First-principles data

When L12 MnPt3 is calculated with r2SCAN+rVV10, the density of electronic states g(E) within roughly 0.4 eV on either side of the Fermi level is 0.671 states/eV per atom, the spin polarization P close to the Fermi level is 13.13 % and the maximum local spin moment is 4.091 μB. Experiment gives it an ordered moment of 3.6 μB (for Mn).
We ran DFT-PBEsol on Mg4Nb4FeRu3Ni4 (space group P-43m, cubic) and found that its density of electronic states g(E) within roughly 0.4 eV on either side of the Fermi level is 0.773 states/eV per atom and its mixing energy relative to MgNbRuNi and MgNbFeNi in the F-43m structure is 2.125 meV/atom.
When Sb on the Si site (SbSi) (next to 4 Mo, 1 Si and 4 Ti) in Ti2Mo3Si4 (space group P2_1/c, monoclinic) (substitution level 1/16) is calculated with DFT (LDA), the density of electronic states g(E) within roughly 0.4 eV on either side of the Fermi level is 0.739 states/eV per atom.
When a neutral Y vacancy defect (VY) in LaYAuZn (space group P4mm, tetragonal) (32-site supercell) is calculated with DFT-PBEsol, the density of electronic states g(E) within roughly 0.4 eV on either side of the Fermi level is 0.837 states/eV per atom.
We ran DFT-PBEsol on KCo2Se2 (space group I4/mmm, tetragonal) and found that its density of electronic states g(E) within roughly 0.4 eV on either side of the Fermi level is 0.850 states/eV per atom, its spin polarization P close to the Fermi level is 22.68 %, its Voigt–Reuss–Hill shear modulus is 28.79 GPa, its E_VRH is 72.33 GPa, its c11 is 110.3 GPa and its c12 is 31.99 GPa.
When neutral interstitial Mg (Mg(i)) in MgNiSi (space group P4/nmm, tetragonal) (48-site supercell) is calculated with DFT-HSE06 (remark: doubtful: a label or description may not fit the structure that was computed), the density of electronic states g(E) within roughly 0.4 eV on either side of the Fermi level is 0.358 states/eV per atom.
When RhPt2CuAl8 (space group P422, tetragonal) is calculated with DFT-r2SCAN, the density of electronic states g(E) within roughly 0.4 eV on either side of the Fermi level is 0.387 states/eV per atom.
We ran r2SCAN+D3(BJ) on W substituting for Sc (5-fold site) in Sc8Ru2Al (space group Cm) (1 in 24) (remark: doubtful: the average over energy may be far from the value at the Fermi level itself, and can even change the other way) and found that its density of electronic states g(E) within roughly 0.4 eV on either side of the Fermi level is 0.740 states/eV per atom.
We ran r2SCAN+D3(BJ)-ATM on S on the O site (SO) in rhombohedral perovskite LaCuO3 (substitution level 1/24) and found that its density of electronic states g(E) within roughly 0.4 eV on either side of the Fermi level is 0.245 states/eV per atom.
When a neutral Cu vacancy defect (VCu) (site 1 of 3) in Rh3Cu5 (space group R-3m, rhombohedral) (32-site supercell) is calculated with DFT-r2SCAN, the density of electronic states g(E) within roughly 0.4 eV on either side of the Fermi level is 0.947 states/eV per atom.
We ran DFT-PBEsol on Mg2In6Ga (space group Immm, orthorhombic) and found that its density of electronic states g(E) within roughly 0.4 eV on either side of the Fermi level is 0.419 states/eV per atom.
We ran rMS-RPBEl on TlCdSb (space group Pnma, orthorhombic) and found that its density of electronic states g(E) within roughly 0.4 eV on either side of the Fermi level is 0.151 states/eV per atom.
When Cl on the S site (ClS) in TaSnSSe3 (space group P3m1, trigonal) (substitution level 1/4) is calculated with r2SCAN-L (remark: doubtful: the average over energy may be far from the value at the Fermi level itself, and can even change the other way), the density of electronic states g(E) within roughly 0.4 eV on either side of the Fermi level is 0.293 states/eV per atom.
We ran DFT-r2SCAN on Si on the Ga site (SiGa) in Mo2GaC MAX phase (substitution level 1/8) and found that its density of electronic states g(E) within roughly 0.4 eV on either side of the Fermi level is 0.538 states/eV per atom.
When HfTi3Ge2 (space group Fmm2) is calculated with SCAN, the density of electronic states g(E) within roughly 0.4 eV on either side of the Fermi level is 0.916 states/eV per atom.
We ran DFT-PBEsol on a neutral Al vacancy defect (VAl) (next to 6 Al, 7 Cu and 1 Zr) in ZrCu7Al5 (space group C2, monoclinic) (26-site supercell) and found that its density of electronic states g(E) within roughly 0.4 eV on either side of the Fermi level is 0.383 states/eV per atom.
We ran DFT-PBEsol on RuRhCoAl3 (space group P3m1, trigonal) and found that its density of electronic states g(E) within roughly 0.4 eV on either side of the Fermi level is 0.315 states/eV per atom.
When Cr on the Mo site (CrMo) (next to 4 S and 2 Se) in Ta2Mo3S5Se5 (space group P1, triclinic) (substitution level 1/6) is calculated with DFT-HSE06, the density of electronic states g(E) within roughly 0.4 eV on either side of the Fermi level is 0.250 states/eV per atom.
We ran DFT-HSE06 on TiMo5PtAl (space group Pmm2) and found that its density of electronic states g(E) within roughly 0.4 eV on either side of the Fermi level is 0.691 states/eV per atom.
When Sc4TiN5 (space group I4/mmm) is calculated with DFT-PBEsol, the density of electronic states g(E) within roughly 0.4 eV on either side of the Fermi level is 0.156 states/eV per atom.
We ran rev-vdW-DF2 on GeSi4C (space group Imm2, orthorhombic) and found that its density of electronic states g(E) within roughly 0.4 eV on either side of the Fermi level is 0.032 states/eV per atom.
We ran HSE12s on Pt on the Ni site (PtNi) (site 3 of 5) in Ni7Cu5 (space group Pmm2, orthorhombic) (substitution level 1/21) (remark: doubtful: the run may have ended in a false, metastable or unconverged electronic or spin state) and found that its density of electronic states g(E) within roughly 0.4 eV on either side of the Fermi level is 0.243 states/eV per atom, its spin polarization P close to the Fermi level is -4.21 %, its total magnetization of the cell is 19.73 μB and its maximum local spin moment is 1.047 μB.
When Se substituting for S in 2H-NbS2 (space group P63/mmc) (1 in 16) is calculated with DFT-r2SCAN (remark: doubtful: the cells may differ in a second way, such as a distortion that only some of them made, so their differences needn't come from the stated change), the density of electronic states g(E) within roughly 0.4 eV on either side of the Fermi level is 0.615 states/eV per atom.
When a neutral As-on-Sb antisite (site 1 of 3) in Ga5As2Sb3 (space group Cm) (30-atom cell) is calculated with DFT-PBEsol (remark: doubtful: it relaxed to a cell whose proportions differ from the given one's by over 8%), the density of electronic states g(E) within roughly 0.4 eV on either side of the Fermi level is 0.043 states/eV per atom.
When a neutral Si interstitial in Sr2Pt4Al3Si (space group C222) (30-atom cell) is calculated with DFT-r2SCAN, the density of electronic states g(E) within roughly 0.4 eV on either side of the Fermi level is 0.417 states/eV per atom.
When a neutral Ti vacancy defect (VTi) in TiPdNi4 (space group F-43m, cubic) (24-site supercell) is calculated with HSE12, the density of electronic states g(E) within roughly 0.4 eV on either side of the Fermi level is 0.543 states/eV per atom.
When a neutral O vacancy defect (VO) (site 3 of 4) in WTi2IrO8 (space group Cmm2, orthorhombic) (24-site supercell) is calculated with DFT-PBEsol, the density of electronic states g(E) within roughly 0.4 eV on either side of the Fermi level is 0.146 states/eV per atom.
When TaSi2C3 (space group Cm, monoclinic) is calculated with OFR2, the density of electronic states g(E) within roughly 0.4 eV on either side of the Fermi level is 0.267 states/eV per atom.
We ran DFT-r2SCAN on Hf on the vanadium site (Hf(V)) in VPt7Ge2 (space group I4/mmm, tetragonal) (substitution level 1/5) and found that its density of electronic states g(E) within roughly 0.4 eV on either side of the Fermi level is 0.461 states/eV per atom, its spin polarization P close to the Fermi level is 27.41 %, its total magnetization of the cell is 6.467 μB and its maximum local spin moment is 1.703 μB.
We ran DFT-r2SCAN on SrRh2SiAs (space group I4mm, tetragonal) and found that its density of electronic states g(E) within roughly 0.4 eV on either side of the Fermi level is 0.510 states/eV per atom.
When Mg on the In site (MgIn) in B1 indium(III) nitride (x_Mg = 6.25%) is calculated with DFT-PBEsol, the density of electronic states g(E) within roughly 0.4 eV on either side of the Fermi level is 0.351 states/eV per atom.
When Ca3Ir4Sn4 (space group I-43m) is calculated with optB88-vdW, the density of electronic states g(E) within roughly 0.4 eV on either side of the Fermi level is 0.462 states/eV per atom.